According to r2SCAN+rVV10, amorphous Zr₀.₅₄La₀.₂₇Ti₀.₁₉O₁.₈₆ (remark: a learned potential made the glass; this method failed its lab check; its conductivities tend to be low) has a thermal conductivity at 300 K from Allen-Feldman theory of 0.874 W/m·K and a coefficient of thermal diffusivity at 300 K of 0.367 mm²/s.

According to r2SCAN+rVV10, amorphous Ti66W22Nb12 oxide (remark: a learned potential made the glass) has a Cahill-Pohl lower limit to the thermal conductivity at 300 K of 0.93 W/m·K, a κ_min (Cahill-Pohl, high-T limit) of 1.0 W/m·K, a longitudinal speed of sound of 4.89 km/s and a vT of 2.66 km/s.